formula & symmetry & system & theory & remark & result \\
\hline
ordered Ga₀.₇₅Al₀.₂₅N & P4̄3m, #215 & neutral N monovacancy, N-rich & r²SCAN & - & ΔE_f without atomic relaxation 4.69 eV; total magnetic moment change ΔM 1 μB \\
Ra₂B₅O₉I & Pnn2, #34 & B monovacancy, Wyckoff position 4c at (0.26, 0.99, 0.13) & r2SCAN with HSE06 band edges & further charges may be stable & double donor level (+/2+) above E_v 0.61 eV; double donor level (+/2+) below E_c 4.74 eV; donor level (0/+) above E_v 1.59 eV; donor level (0/+) below E_c 3.75 eV; acceptor level (-/0) above E_v 1.75 eV; acceptor level (-/0) below E_c 3.60 eV \\
normal spinel MgIn₂O₄ & - & (110)-oriented surface, a half-occupied layer of InO₂ termination above MgInO₂, from the bulk band edges & HSE & - & conduction band minimum below the vacuum level 4.10 eV \\
ZnAlPSe & R3m & - & r2SCAN with HSE06 band edges & - & p-type pinning energy E_pin(p) − E_VBM 0.64 eV; depth of the n-type pinning level below E_C 0.60 eV \\
CuNbO₃ & C2/m, #12 & Nb self-interstitial & r2SCAN with HSE06 band edges & further charges may be stable & no. of unpaired e⁻ (charge +5) 0.00; no. of unpaired e⁻ (charge +4) 1; no. of unpaired e⁻ (charge +3) 0.00; no. of unpaired e⁻ (charge +2) 1; no. of unpaired e⁻ (charge +1) 0.00 \\
Ge₂Te₃ & P3̄1m, #162 & (101̄1)-oriented surface, Te termination above Ge & r2SCAN+rVV10 & - & shift of the outer Te atoms toward the vacuum, relative to the slab midplane -0.13 Å \\
m-HfO₂ & - & H interstitial paired with a Mg-on-Hf substitution & PBE0 & the host may rearrange around Mg_Hf–H_i(+1) & binding energy of the complex (> 0 is attractive) for Mg(Hf)⁰ + Hᵢ⁺ ⇌ (Mg(Hf)-Hᵢ)⁺ 0.47 eV \\
YSc₂ & C2/m, #12 & (100)-oriented surface, Y termination above Sc & r²SCAN & - & direction-averaged surface stress (tensile positive) 1.2 N/m \\